InAlP2 (space group P-4m2) in which Be replaces 6.25% of the In atoms (6.8×10²⁰ cm⁻³), ordered alloy, neutral dopants in a periodic supercell, undoped r2SCAN lattice parameters, without SOC by HSE06 on r²SCAN geometries (remark: not checked against measurements) => E_V(doped) − E_V(undoped) with the host cores aligned 0.083 eV, band-unfolding weight of the VBM state 98 %, Be character of the VBM 0.6 %, ΔE_CBM (doped minus undoped, host cores aligned) 0.065 eV, fraction of spectral weight preserved at the conduction band edge 99 %, atom-projected weight of Be at the conduction band edge E_C 1.0 %